DFT results

r2SCAN+rVV10 predicts that a free-standing brookite TiO2 nanosheet with (100) faces and 2 cation layers (indexing cell: 9.2 × 5.4 × 5.1 Å, adsorbates: none) (remark: not checked against measurements; the film left that phase as it relaxed, and what it became depends on the search) has an excess normal force per unit width per face along the 5.12 Å cell edge (positive in tension) of -1.14 N/m, a half the slab's total excess 2D stress perpendicular to the 5.12 Å lattice vector (tensile positive) of -1.79 N/m and a magnitude of the excess stress σxy per face (x along the 5.12 Å cell edge) of 0.00 N/m.